We ran PBEsol on HSE06 geometries on the C-C pair (C_{N}–C_{N}) in wurtzite aluminum nitride (P63mc) (charge +3, spin 1/2, about Cs symmetry, nucleus: N with 5 Al at 1.87 to 2.19 Å, 4.34 Å from the atom with the most spin) and found that its ¹⁴N isotropic hyperfine coupling constant is 3.65 MHz, its dipolar hyperfine coupling T of ¹⁴N (A∥ = A_iso + 2T) is 0.87 MHz, its ¹⁴N NQCC is 1.05 MHz and its integrated spin magnetization in the atom's Voronoi volume is 0.018 electrons.